Computed values

PBE0 gives In2AlP2Sb [Cm] (on the lattice of In2AlP2As) a theoretical band gap of 1.85 eV.

PBEsol gives BaCaPdGa [R3m] a lowest optical phonon at the zone centre (negative if imaginary) of 61.16 cm⁻¹, a resistivity from phonons at 300 K (in the basal plane) of 56.92 μΩ cm, a resistivity from phonons at 300 K (along c) of 95.44 μΩ cm, an electron-phonon coupling constant λ of 0.583 and an electrons' mean free path at 300 K of 3.599 nm.

HISS+SOC gives In2CF2 [P-3m1] a theoretical smallest direct gap of 1.043 eV.

MS2 gives ordered Mg₀.₅Zn₀.₅Se [I-42d, #122] a hole mass (harmonic mean over directions) of 0.419 m_e.

PBEsol predicts that Ru₃Ni [C2/m, #12] has a formation energy of 0.15 eV/atom.

PET-OMAD-S (machine-learned potential) predicts that Ti₆C [P-31m, #162] (constrained to the Ti₆N lattice) has a lowest optical phonon at the zone centre (negative if imaginary) of 154.0 cm⁻¹.

HSE06 predicts that LiTiHf [P4/nmm, #129] has a density of states within about 0.2 eV of the Fermi level of 0.445 states/eV per atom, a shear modulus (Hill average) of 29.39 GPa, a Young's modulus (Hill average) of 72.05 GPa, an elastic constant C11 of 119.8 GPa, an elastic constant C12 of 54.28 GPa and an elastic constant C13 of 20.17 GPa.

mBEEF predicts that V₂CIn [P6₃/mmc, #194] has a density of states within about 0.2 eV of the Fermi level of 0.659 states/eV per atom.

PBEsol predicts that Zn₂HgMgS₄ [P3m1, #156] has a lowest optical phonon at the zone centre (negative if imaginary) of 32.28 cm⁻¹.

PBEsol gives MgBa₂ [I4/mmm, #139] a lowest optical phonon at the zone centre (negative if imaginary) of 61.38 cm⁻¹, a resistivity from phonons at 300 K (in the basal plane) of 44.64 μΩ cm, a resistivity from phonons at 300 K (along c) of 84.57 μΩ cm, an electron-phonon coupling constant λ of 0.441 and an electrons' mean free path at 300 K of 4.007 nm.

LDA predicts that Rb₄HCl₃ [Cmmm, #65] has a volume of 31.2 Å³/atom.

PBEsol gives InLaF₄ [C2/c, #15] a mean electron effective mass of 0.60 m_e.